First-principles data

Calculations on Y6As5 (C2/m) with r²SCAN+rVV10 yield a states at the Fermi level of 0.24 per eV per atom.

With r2SCAN, we obtain for HgBeS2 (Pna21) a bulk modulus of 76 GPa.

With r²SCAN shifted to the HSE06 gap, we obtain for Ga2SeS2 (Cc) an onset of direct absorption at 1 per μm of 2.94 eV, a theoretical onset above band gap of 0.13 eV, an onset of direct absorption at 10 per μm of 3.97 eV, a direct absorption at 589 nm of 0.00 per μm and an efficiency of an ideal solar cell 0.5 μm thick by direct absorption of 5.1 %.

Calculations on MoCo4Ni15 (P4/mmm) with r2SCAN yield a formation energy of 0.0 eV/atom.

Calculations on Ti8AlSb2 (C2/m) with r2SCAN yield a largest spin moment within a sphere of 0.84 μB.

Calculations on the Mössbauer signal from 155Gd nuclei in GdGeSbO6 (P312) with r2SCAN yield an isomer shift against a source in SmPd3 (Gd) of 0.55 mm/s, a quadrupole coupling (Gd) of -4.15 mm/s, a field gradient Vzz (Gd) of -9.43 ×10²¹ V/m² and a field gradient's asymmetry (Gd) of 0.00.

With r²SCAN+rVV10 shifted to the HSE06 gap, we obtain for CsRbSiSeS2 (C2/m) a refractive index at long wavelengths of 1.94, an electronic permittivity of 3.77, a refractive index at 589 nm of 2.00, a birefringence at long wavelengths of 0.127, a birefringence at 589 nm of 0.153 and a Abbe number of 22.

With r2SCAN, we obtain for Sr2CuAg4Al5 (Amm2) a field gradient Vzz (Cu) of -0.69 ×10²¹ V/m², a field gradient's asymmetry (Cu) of 0.57, a quadrupole coupling size (Cu) of 3.68 MHz and a highest NQR line (Cu) of 1.94 MHz.